DFT results

Q: What does scalar-relativistic r2SCAN give for an isolated neutral Ne–Te atom pair (most stable electronic state found within the spin-unrestricted approach)?
A: The net number of unpaired spins (3 Å apart) is 2 and the net number of unpaired spins (3.25 Å apart) is 2.

Q: What does scalar-relativistic r2SCAN give for an isolated neutral H–Ba atom pair (most stable electronic state found within the spin-unrestricted approach) (remark: spin-contaminated, so the true ground state's may differ)?
A: The net number of unpaired spins (0.1 Å apart) is 1, the net number of unpaired spins (0.125 Å apart) is 1, the net number of unpaired spins (0.15 Å apart) is 1, the net number of unpaired spins (0.4 Å apart) is 1 and the net number of unpaired spins (0.45 Å apart) is 1.

Task: estimate the scalar-relativistic CCSD(T) result for an isolated neutral Si–P atom pair (most stable electronic state found within the spin-unrestricted approach) (remark: unlike r2SCAN's).
Answer: net number of unpaired spins (0.3 Å apart) 3

Task: estimate the scalar-relativistic r2SCAN result for an isolated neutral Ti–Au atom pair (most stable electronic state found within the spin-unrestricted approach).
Answer: net number of unpaired spins (0.7 Å apart) 3, net number of unpaired spins (0.8 Å apart) 3, net number of unpaired spins (0.9 Å apart) 3, net number of unpaired spins (1 Å apart) 3, net number of unpaired spins (1.1 Å apart) 3 and net number of unpaired spins (1.2 Å apart) 3

Task: estimate the scalar-relativistic r2SCAN result for an isolated neutral F–Ru atom pair (most stable electronic state found within the spin-unrestricted approach).
Answer: net number of unpaired spins (0.2 Å apart) 3, net number of unpaired spins (0.25 Å apart) 3, net number of unpaired spins (0.3 Å apart) 3, net number of unpaired spins (0.35 Å apart) 3, net number of unpaired spins (0.4 Å apart) 3 and net number of unpaired spins (0.45 Å apart) 3

Q: What does scalar-relativistic MP2 give for an isolated pair of neutral Cr and Mo atoms (lowest electronic state found, spin-unrestricted) (remark: unlike r2SCAN's)?
A: The net number of unpaired spins (0.4 Å apart) is 0.00.

Q: What does scalar-relativistic r2SCAN give for an isolated neutral K–Fe atom pair (most stable electronic state found within the spin-unrestricted approach)?
A: The net number of unpaired spins (0.5 Å apart) is 1, the net number of unpaired spins (0.6 Å apart) is 1, the net number of unpaired spins (0.7 Å apart) is 1, the net number of unpaired spins (0.8 Å apart) is 1, the net number of unpaired spins (0.9 Å apart) is 1 and the net number of unpaired spins (1 Å apart) is 1.

Q: What does scalar-relativistic r2SCAN give for an isolated neutral Fe–Y atom pair (most stable electronic state found within the spin-unrestricted approach)?
A: The net number of unpaired spins (0.6 Å apart) is 1, the net number of unpaired spins (0.7 Å apart) is 1, the net number of unpaired spins (0.8 Å apart) is 1, the net number of unpaired spins (0.9 Å apart) is 1, the net number of unpaired spins (1 Å apart) is 1 and the net number of unpaired spins (1.1 Å apart) is 1.

Q: What does scalar-relativistic CCSD(T) give for an isolated neutral Br–Sb atom pair (most stable electronic state found within the spin-unrestricted approach) (remark: unlike r2SCAN's)?
A: The net number of unpaired spins (0.6 Å apart) is 2.

Q: What does scalar-relativistic r2SCAN give for an isolated pair of neutral K and Re atoms (lowest electronic state found, spin-unrestricted)?
A: The net number of unpaired spins (0.7 Å apart) is 0.00, the net number of unpaired spins (0.8 Å apart) is 0.00, the net number of unpaired spins (0.9 Å apart) is 2, the net number of unpaired spins (1 Å apart) is 2, the net number of unpaired spins (1.1 Å apart) is 2 and the net number of unpaired spins (1.2 Å apart) is 2.

Q: What does scalar-relativistic r2SCAN give for an isolated neutral Ne–Sc atom pair (most stable electronic state found within the spin-unrestricted approach)?
A: The net number of unpaired spins (0.4 Å apart) is 1, the net number of unpaired spins (0.5 Å apart) is 3, the net number of unpaired spins (0.6 Å apart) is 3, the net number of unpaired spins (0.7 Å apart) is 3, the net number of unpaired spins (0.8 Å apart) is 3 and the net number of unpaired spins (0.9 Å apart) is 1.

Q: What does scalar-relativistic r2SCAN give for an isolated neutral Ag–Sn atom pair (most stable electronic state found within the spin-unrestricted approach)?
A: The net number of unpaired spins (1.5 Å apart) is 3, the net number of unpaired spins (1.6 Å apart) is 3, the net number of unpaired spins (1.8 Å apart) is 1, the net number of unpaired spins (2 Å apart) is 1, the net number of unpaired spins (2.2 Å apart) is 1 and the net number of unpaired spins (2.4 Å apart) is 1.